Calculated properties

Formula, Symmetry, lab value, Theory, Remark, Computed band gap [eV]
NaCaBO3, P6_3/m, -, DD-r2SCANH, -, 7.23
CaGaSi, P-6m2, "CaGaSi (phase not stated): band gap 0 eV (a metal, no gap)", DFT (r2SCAN), -, 0.00
La2ThIn, P4/mmm, -, DFT (r2SCAN), -, 0.00
double perovskite barium lutetium tantalate, -, -, DD-r2SCANH with spin-orbit coupling, -, 5.89
germanous chloride (GeCl2), Pnma, -, hybrid DFT (HSE06), -, 3.90
Na2LiNbS4, I-4, -, DD-r2SCANH with spin-orbit coupling, -, 4.28
Ba2Mg3SiAs2, P6_3/mmc, -, hybrid DFT (HSE06), -, 0.63
CdUO4, Cmmm, -, DFT (r2SCAN), -, 2.20
KLi2Cu3As2, R-3m, -, hybrid DFT (HSE06), -, 0.00
BaIr2AsP, P3_1, -, DFT (r2SCAN), -, 0.16
InCl3, P63/mmc, -, rev-vdW-DF2, -, 2.65
Na2BiCuCl6, R3, -, DFT (r2SCAN), -, 2.47
DyIrSi3, I4mm, -, DFT (r2SCAN), 4f levels left out, 0.00
Cs2KSbCl6, Fm-3m, -, DD-r2SCANH with spin-orbit coupling, -, 5.54
NaLiS, P6_3/mmc, -, DD-RSH-CAM, -, 5.32
indium monochloride (InCl), P6_3mc, -, DFT (r2SCAN), -, 2.30
Ca3Ge3Te2S4, P-3m1, -, DFT (r2SCAN), -, 0.98
silver(I) tricyanomethanide (AgC4N3), Fdd2, -, DFT (r2SCAN), -, 3.44
Y2BiI, P4/mmm, -, DFT (r2SCAN), -, 0.00
Cr2SnS4, P2/m, -, hybrid DFT (HSE06), -, 0.00
KP7, P2_1/m, -, HSE06 with spin-orbit coupling, -, 1.72
Nb3SeI7, P3m1, -, hybrid DFT (HSE06), -, 1.20
ZrPH, F-43m, -, DFT (r2SCAN), -, 0.00
SrCaPd2H4, P4/mmm, -, DFT (r2SCAN), -, 0.00